DFT results

Formula  System  Theory  Remark  Common logarithm of the forward reaction rate coefficient (per second, from the adsorbed state) at 250 °C
dried a-SiO2 with strained, exposed Si sites and 1.4 free OH/nm²  reaction O-H* + B2H6 → O-B2H5* + H2, 10 Pa gas pressure, 1.45 nm² cell  transition-state theory on HSE06-D3(BJ)//r2SCAN+rVV10  r2SCAN+rVV10 missed its lab check on sticking probabilities; one patch of a glass that a learned potential made; other bonds change too; the slab has a lower form; with estimated vibrations  0.2